First-principles data

r²SCAN gives PmYbS3 (Cmcm) a net magnetisation (Pm-4f moments not included) of 0.00 μB per formula unit.
r²SCAN+rVV10 gives Cs2CePmSe4 (P2/m) a net magnetisation (Pm-4f moments not included) of 0.00 μB per formula unit.
r²SCAN predicts that Ce3Pm4YN8 (R-3m) has a net magnetisation (Pm-4f moments not included) of 0.00 μB per formula unit.